First-principles data

Pb<sub>7</sub>Sn<sub>3</sub> (#12)
functional: DFT (PBEsol)
lattice parameter a: 17.41 Å
unit-cell edge length b: 4.945 Å
lattice parameter c: 6.892 Å
D<sub>calc</sub>: 10.34 g/cm³
mean nearest-neighbour distance: 3.385 Å
lattice angle β of the conventional cell: 102.0 deg